Calculated properties

[Ta(H₃SiO₄)₂(OH)₄]⁻ dissolved in water, octahedral, singlet, ligand bound by 2 O, protonated at O ×6; ligand, in any protonation state: silicate
functional: ωB97M-V/SMD//B3LYP-D4 with 12 explicit outer waters
total intrinsic atomic orbital charge on the outer waters: 0.12 e

[Pt(C₃H₂O₄)₂]²⁻ anion in water, square planar, singlet, ligand bound by 4 carboxyl O; ligand, in any protonation state: malonate
functional: ωB97M-V/SMD//B3LYP-D4 with 12 explicit outer waters
total intrinsic atomic orbital charge on the outer waters: -0.56 e

aqueous [Hg(C2H4NO2)2], seesaw, singlet, ligand bound by 2 amine N and 2 carboxyl O; ligand, in any protonation state: glycinate
functional: ωB97M-V/SMD//B3LYP-D4 with 12 explicit outer waters
total intrinsic atomic orbital charge on the outer waters: -0.15 e

[Pt(CH₂N₅)(OH)(H₂O)₂] dissolved in water, square planar, singlet, ligand bound by 1 ring N; ligand, in any protonation state: 5-aminotetrazolate
functional: ωB97M-V/SMD//B3LYP-D4 with 12 explicit outer waters
total intrinsic atomic orbital charge on the outer waters: 0.05 e

aqueous [Hf(C10H14N2O8)(H2O)2]²⁺, square antiprismatic, singlet, ligand bound by 2 amine N and 4 carboxyl O, protonated at carboxyl O ×2; ligand, in any protonation state: ethylenediaminetetraacetate
functional: ωB97M-V/SMD//B3LYP-D4 with 12 explicit outer waters
total intrinsic atomic orbital charge on the outer waters: 0.58 e

aqueous species WO₂F₃(OH)³⁻, octahedral, S = 1/2
functional: ωB97M-V/SMD//B3LYP-D4 with 12 explicit outer waters
total intrinsic atomic orbital charge on the outer waters: -0.82 e

[Mn(C₆H₄O₂)₂(H₂O)]²⁻ anion in water, trigonal bipyramidal, sextet, ligand bound by 4 phenolic O; ligand, in any protonation state: catecholate
functional: ωB97M-V/SMD//B3LYP-D4 with 12 explicit outer waters
total intrinsic atomic orbital charge on the outer waters: -0.66 e

[Cd(C₂H₄NO₂)(OH)(H₂O)₃] dissolved in water, octahedral, singlet, ligand bound by 1 amine N and 1 carboxyl O; ligand, in any protonation state: glycinate
functional: ωB97M-V/SMD//B3LYP-D4 with 12 explicit outer waters
total intrinsic atomic orbital charge on the outer waters: -0.09 e

[Fe(H₃SiO₄)(OH)(H₂O)₄] dissolved in water, octahedral, quintet, ligand bound by 1 O, protonated at O ×3; ligand, in any protonation state: silicate
functional: ωB97M-V/SMD//B3LYP-D4 with 12 explicit outer waters
total intrinsic atomic orbital charge on the outer waters: 0.06 e

[NbO(HSO₄)(SO₄)(H₂O)₃] dissolved in water, pentagonal bipyramidal, singlet, ligand bound by 3 sulfuryl O, protonated at sulfuryl O; ligand, in any protonation state: sulfate
functional: ωB97M-V/SMD//B3LYP-D4 with 12 explicit outer waters
total intrinsic atomic orbital charge on the outer waters: 0.41 e

[Ce(C₂H₃O₃)(H₂O)₇]²⁺ in aqueous solution, dodecahedral, doublet, ligand bound by 1 carboxyl O, protonated at alcohol O; ligand, in any protonation state: glycolate
functional: ωB97M-V/SMD//B3LYP-D4 with 12 explicit outer waters
total intrinsic atomic orbital charge on the outer waters: 0.55 e

[Ce(C₂H₇O₇P₂)(H₂O)₆]²⁺ in aqueous solution, square antiprismatic, doublet, ligand bound by 2 phosphoryl O, protonated at alcohol O and phosphoryl O ×3; ligand, in any protonation state: 1-hydroxyethane-1,1-diphosphonate
functional: ωB97M-V/SMD//B3LYP-D4 with 12 explicit outer waters
total intrinsic atomic orbital charge on the outer waters: 0.70 e

[Ru(C₃H₂O₄)(OH)(H₂O)₄]⁻ dissolved in water, octahedral, singlet, ligand bound by 1 carboxyl O; ligand, in any protonation state: malonate
functional: ωB97M-V/SMD//B3LYP-D4 with 12 explicit outer waters
total intrinsic atomic orbital charge on the outer waters: -0.30 e

[AsO₃(H₃SiO₄)]²⁻ anion in water, tetrahedral, singlet, ligand bound by 1 O, protonated at O ×3; ligand, in any protonation state: silicate
functional: ωB97M-V/SMD//B3LYP-D4 with 12 explicit outer waters
total intrinsic atomic orbital charge on the outer waters: -0.51 e

[Hf(C₂H₃O₂)₂(OH)₃(H₂O)]⁻ dissolved in water, pentagonal bipyramidal, singlet, ligand bound by 3 carboxyl O; ligand, in any protonation state: acetate
functional: ωB97M-V/SMD//B3LYP-D4 with 12 explicit outer waters
total intrinsic atomic orbital charge on the outer waters: -0.40 e

[Ge(H₂PO₄)₂(OH)₃(H₂O)]⁻ dissolved in water, octahedral, singlet, ligand bound by 2 phosphoryl O, protonated at phosphoryl O ×4; ligand, in any protonation state: phosphate
functional: ωB97M-V/SMD//B3LYP-D4 with 12 explicit outer waters
total intrinsic atomic orbital charge on the outer waters: -0.02 e

[Bi(NO₃)₂(H₂O)₄]+ in aqueous media, dodecahedral, singlet, ligand bound by 4 O; ligand, in any protonation state: nitrate
functional: ωB97M-V/SMD//B3LYP-D4 with 12 explicit outer waters
remark: a structure keeps a stray imaginary mode
total intrinsic atomic orbital charge on the outer waters: 0.50 e

[TeO(HO₂)(OH)₂]⁻ dissolved in water, seesaw, singlet, ligand bound by 1 O, protonated at O; ligand, in any protonation state: peroxide
functional: ωB97M-V/SMD//B3LYP-D4 with 12 explicit outer waters
total intrinsic atomic orbital charge on the outer waters: -0.44 e

[Ta(C₇H₄O₃)(OH)₃(H₂O)] dissolved in water, octahedral, singlet, ligand bound by 1 carboxyl O and 1 phenolic O; ligand, in any protonation state: salicylate
functional: ωB97M-V/SMD//B3LYP-D4 with 12 explicit outer waters
total intrinsic atomic orbital charge on the outer waters: 0.24 e

aqueous [Hf(C2H5O2)(OH)(H2O)6]²⁺, dodecahedral, singlet, ligand bound by 1 alcohol O, protonated at alcohol O; ligand, in any protonation state: ethylene glycol
functional: ωB97M-V/SMD//B3LYP-D4 with 12 explicit outer waters
total intrinsic atomic orbital charge on the outer waters: 0.54 e